crystal	symmetry	method	remark	energy of mixing from Sc2O3 and In2O3 in the Pnma structure [meV/atom]
Sc7InO12	Pm	GGA-PBEsol	doubtful: the cell and its end members may not have kept one structure	9.139
ScInO3	Pmn21	MACE-MPA-0 (machine-learned potential)	doubtful: the cell and its end members may not have kept one structure	23.72